Crystal  Symmetry  System  Theory  Result  lab value
Y3SnSe2  C2/c  -  r2SCAN, from the optical spectrum  plasma frequency of the conduction electrons 3.68 eV  -
wurtzite LiF  P63mc  (10-10) surface  r²SCAN  surface energy 0.6 J/m^2  LiF (Fm-3m): surface energy = 0.34 J/m² (single crystal, solid-vapour)